Computed values

DFT-PBE run on orthorhombic Sn2ScKO6 (Pmm2), +0.75% (010) biaxial strain (remark: doubtful) finished: hole eff. mass (directional harmonic avg.) = 3.247 mₑ
DFT (LDA) run on hexagonal Ga3In2Hf3 (P-6m2) finished: ΔEf = -0.3 eV atom⁻¹
WC run on C54 TiSi2, +2.25% (001) biaxial strain finished: density of states N(E) averaged over approximately EF ± 0.2 eV = 0.364 states/eV per atom, strain energy Es = 13.91 meV atom⁻¹, average in-plane stress (tensile positive) = 6.672 GPa
MACE-MPA-0 (machine-learned potential) run on rhombohedral SnMg2GeO6 (R3) finished: K0 = 150 GPa
DFT (r2SCAN) run on CdHgBe2S4 (P3m1) finished: K0 = 70 GPa
GFN1-xTB (tight binding) run on 2H-WSSe, +1% (0001) biaxial strain finished: CBM effective mass = 0.70 mₑ
GFN1-xTB (tight binding) run on rutile TiO2 (P4_2/mnm), -3% (001) biaxial strain finished: strain energy Es = 14.05 meV atom⁻¹, average in-plane stress (tensile positive) = -8.658 GPa
MACE-MPA-0 (machine-learned potential) run on orthorhombic Zn3CuO4 (Amm2) finished: lowest zone-center optical phonon frequency (negative if imaginary) = 73.39 1/cm
DFT-PBE run on tetragonal GdLiOS (P4/nmm), +0.5% (001) biaxial strain finished: magnetization M = 1.8 μB/atom
DFT-PBE run on cubic BiPdCe (F-43m) finished: ΔEf = -0.8 eV atom⁻¹
DFT-PBEsol run on Lu2Si2O7 (C2/m), -2.4% uniaxial strain along [100] finished: longest center-to-vertex distance in the O coordination polyhedron = 1.644 Å, avg. transverse strain εT = 0.872 %
DFT-PBE run on orthorhombic WTaN2 (Pmm2), (010) plane strained biaxially by +3%, remaining dimensions unchanged finished: lowest zone-center optical phonon frequency (negative if imaginary) = 99.53 1/cm
PET-OMAD-S (machine-learned potential) run on ordered PtS0.5Se1.5, free-standing 2D crystal, in-plane strain: -1%, biaxial finished: strain energy Es = 1.884 meV atom⁻¹, average in-plane stress σ2D (+ tensile, − compressive) = -0.789 N/m
DFT-PBE run on monoclinic CsH2PO4 (P2_1/m), -1.5% (001) biaxial strain finished: longest center-to-vertex distance in the O coordination polyhedron = 1.516 Å, strain perpendicular to the (001) plane = 1.341 %
DFT-PBEsol run on trigonal Al3In3N4P2 (P3m1) finished: mean atomic volume = 16 Å³/atom
DFT (r2SCAN) run on orthorhombic W2Ta2HfC5 (Imm2) finished: density of states N(E) averaged over approximately EF ± 0.2 eV = 0.385 states/eV per atom
PBE0@PBE run on hexagonal ZnS finished: calculated lowest direct band-gap energy E_dir = 4.199 eV; vs lab value: band gap 3.89 eV (2H)
DFT (LDA) run on NaLiNb2O4 (P-3m1) finished: hole eff. mass (directional harmonic avg.) = 0.661 mₑ
PET-MAD-S 1.6 (machine-learned potential) run on tetragonal PtRhMo6 (P4/mmm) finished: K0 = 228 GPa
r2SCAN+rVV10 run on hexagonal InAuTe2 (P-6m2) finished: density of states N(E) averaged over approximately EF ± 0.4 eV = 0.462 states/eV per atom
PBE+D3(BJ) run on hexagonal ordered WSe0.5Te1.5 (P-6m2), P3m1 chemical order, 15% hetero-pairs finished: calculated bandgap = 0.4 eV
DFT-PBE run on tetragonal SnTiCaSrO6 (P4mm) (remark: doubtful: it includes the strain energy of another functional's geometry) finished: ΔEf = -2.6 eV atom⁻¹
DFT (r2SCAN) run on tetragonal ordered Sn0.5Ge0.5O (P4/nmm), -0.75% (001) biaxial strain finished: calculated lowest direct band-gap energy E_dir = 2.304 eV
DFT (r2SCAN) run on D022 Al3V, (001) plane strained biaxially by +3.6%, remaining dimensions unchanged finished: density of states N(E) averaged over approximately EF ± 0.2 eV = 0.234 states/eV per atom, Fermi-surface average of vF = 1.936 10⁵ m/s, strain energy Es = 36.69 meV atom⁻¹, average in-plane stress (tensile positive) = 10.46 GPa